crystal & symmetry & theory & modulus of rigidity [GPa] & E-modulus [GPa] \\
\hline
FeIrO4 & Cmmm & r2SCAN & 92 & 242 \\
NaCl-type radium sulphide & - & r2SCAN+rVV10 & 23 & 59 \\
NiSb2O4 & P42/mbc & r2SCAN+U+rVV10 & 20 & 54 \\
Y-Co-Ga compound Y4Co3Ga16 & P4/mmm, no. 123 & r2SCAN & 66 & 161 \\